Calculated properties

aluminum nitride by HSEsol => theoretical E_gap 5.7 eV; vs measured: band gap = 6.2 eV (2H, 300 K)